Simulation summary

We ran r2SCAN+rVV10 on the reaction [C5H4N]* + Mo(CO)6 → [C5H4N]Mo(CO)5* + CO at a full inhibitor layer of pyridine (bound by pyridine → C5H4N* + ½ H2; 4.5 per nm²) on pristine (100) surface of TiN (1.78 nm² cell) (remark: not checked against measurements; from a constrained structure, not a true saddle; its electronic state is in doubt) and found that its activation barrier from the adsorbed state is 5.39 eV.

We ran r2SCAN+rVV10 on the reaction O-H* + Ru(tmm)(CO)3 → O-Ru(CO)3(tmm·H)* (Ru(tmm)(CO)3 = tricarbonyl(trimethylenemethane)ruthenium) on aminated monoclinic HfO₂(001) with 3.8 × 10¹⁴ cm⁻² bridging NH₂ and 3.8 × 10¹⁴ cm⁻² bridging OH (1.06 nm² cell) (remark: this method missed its lab check on barriers; a lower path may exist; a lower, reacted state exists; crowded by its periodic images; the slab has a lower form) and found that its activation barrier from the adsorbed state is 2.56 eV.

When the reaction Ge2H6 → GeH2(GeH3)* + H* (opening one of the surface's Si-Si bonds) on H-passivated Si(110) with a single H bonded to every outermost Si atom (1.25 nm² cell) is calculated with optB88-vdW//r2SCAN+rVV10 (remark: r2SCAN+rVV10 missed its lab check on barriers; a higher saddle may lie on the way; other bonds change too), the activation barrier from the adsorbed state is 2.32 eV and the energy of the transition state with respect to the separated reactants is 1.96 eV.

When the reaction F* + Hf(MeCp)2Me(OMe) → Me* + Hf(MeCp)2F(OMe) (Hf(MeCp)2Me(OMe) = methoxo(methyl)bis(methylcyclopentadienyl)hafnium) on amorphous Al₂O₃ bearing 7.2 fluorine atoms per square nanometer (2.22 nm² cell) is calculated with r2SCAN+rVV10 (remark: this method missed its lab check on barriers; a lower path may exist; an unconfirmed saddle; one patch of a glass that a learned potential made; the slab has a lower form), the activation barrier from the adsorbed state is 1.57 eV and the energy of the transition state with respect to the separated reactants is -0.65 eV.

We ran RPBE//r2SCAN+rVV10 on the reaction Hf(NMe2)4 → C8H23HfN4* + H* (by C-H scission; Hf(NMe2)4 = tetrakis(dimethylamido)hafnium) on clean iridium (111) surface (1.02 nm² cell) (remark: r2SCAN+rVV10 missed its lab check on barriers; crowded by its periodic images) and found that its activation barrier from the adsorbed state is 1.20 eV and its energy of the transition state with respect to the separated reactants is 1.13 eV.

We ran optB88-vdW//r2SCAN+rVV10 on the reaction Cu(hfac)2 → Cu(hfac)* + hfac* (Cu(hfac)2 = bis(hexafluoroacetylacetonato)copper) at a full inhibitor layer of aniline (bound by aniline → C6H6N* + ½ H2; 5.4 per nm²) on clean copper (111) surface (1.48 nm² cell) (remark: not checked against measurements; a lower path may exist; an inhibitor lifts off the surface, over an unknown barrier; crowded by its periodic images; from a constrained structure, not a true saddle; includes a rearrangement of the surface; the inhibitors move aside, over an unknown barrier) and found that its activation barrier from the adsorbed state is 7.00 eV.

When the reaction Ru(EtCp)2 → C14H17Ru* + H* (by C-H scission; Ru(EtCp)2 = bis(ethylcyclopentadienyl)ruthenium) on H-covered Co(0001) (1 ML, fcc sites) (0.84 nm² cell) is calculated with rev-vdW-DF2//r2SCAN+rVV10 (remark: r2SCAN+rVV10 missed its lab check on barriers; crowded by its periodic images), the activation barrier from the adsorbed state is 2.04 eV and the energy of the transition state with respect to the separated reactants is 1.14 eV.

When the reaction Ru(PhEt)(Et-chd) → C16H21Ru* + H* (by C-H scission, with further changes of bonds; Ru(PhEt)(Et-chd) = (1-ethyl-1,4-cyclohexadiene)(ethylbenzene)ruthenium) on bare C54-TiSi2(001) (1.57 nm² cell) is calculated with rev-vdW-DF2//r2SCAN+rVV10 (remark: r2SCAN+rVV10 missed its lab check on barriers; a lower path may exist; crowded by its periodic images; other bonds change too; the adsorbed molecule has a nearly broken bond; the slab has a lower form), the activation barrier from the adsorbed state is 0.67 eV.

When the reaction Cl* + Hf(NEtMe)4 → NEtMe* + HfCl(NEtMe)3 (Hf(NEtMe)4 = tetrakis(ethylmethylamido)hafnium) on (101) surface of α-cristobalite SiO₂ with an areal chlorine density of 4.9 nm⁻² (1.63 nm² cell) is calculated with HSE06-D3(BJ)//r2SCAN+rVV10 (remark: r2SCAN+rVV10 missed its lab check on barriers; a lower path may exist), the activation barrier from the adsorbed state is 0.99 eV and the energy of the transition state with respect to the separated reactants is 0.18 eV.

We ran optB88-vdW//r2SCAN+rVV10 on the reaction [C5H14NSi]* + Cu(hfac)2 → hfac* + [C5H14NSi]Cu(hfac)* (Cu(hfac)2 = bis(hexafluoroacetylacetonato)copper) at a full inhibitor layer of (dimethylamino)trimethylsilane (bound by SiMe3(NMe2) → SiC5H14N* + ½ H2; 1.9 per nm²) on clean ruthenium (0001) surface (1.57 nm² cell) (remark: not checked against measurements; from a constrained structure, not a true saddle; the adsorbed precursor is ionized, so this holds only at about one per cell) and found that its activation barrier from the adsorbed state is 0.92 eV.

We ran rev-vdW-DF2//r2SCAN+rVV10 on the reaction Ru(PhEt)(Et-chd) → C16H21Ru* + H* (by C-H scission; Ru(PhEt)(Et-chd) = (1-ethyl-1,4-cyclohexadiene)(ethylbenzene)ruthenium) on amorphous MoO₃ with 4.1 × 10¹⁴ OH/cm² (model of Mo native oxide) (1.46 nm² cell) (remark: r2SCAN+rVV10 missed its lab check on barriers; a lower path may exist; from a constrained structure, not a true saddle; its electronic state is in doubt; one patch of a glass that a learned potential made) and found that its activation barrier from the adsorbed state is 1.49 eV and its energy of the transition state with respect to the separated reactants is -0.36 eV.

When the reaction pyridine → C5H4N* + H* (by C-H scission, with the H going to the surface's N) on bare c-TaN(100) (distorted) (1.54 nm² cell) is calculated with r2SCAN+rVV10 (remark: this method missed its lab check on barriers; a structure isn't fully relaxed; the ideal slab's distortion is peculiar to this cell), the activation barrier from the adsorbed state is 1.75 eV and the energy of the transition state with respect to the separated reactants is -0.80 eV.